Computed values

formula & space group & functional & result & lab value \\
\hline
TiNb6N7 & R-3m & PET-OMat-S (machine-learned potential) & Voigt–Reuss–Hill shear modulus 81.56 GPa; Young's modulus E in the Hill approximation 222.6 GPa; elastic stiffness coefficient c11 381.9 GPa; elastic stiffness coefficient c12 168.7 GPa; elastic stiffness coefficient c13 262.2 GPa; elastic stiffness coefficient c33 324.2 GPa & - \\
3C-SiC & F-43m, No. 216 & DFT-PBE & ΔH_f -0.27 eV atom⁻¹ & formation enthalpy = -65.3 kJ/mol (cubic, beta, 298.15 K) \\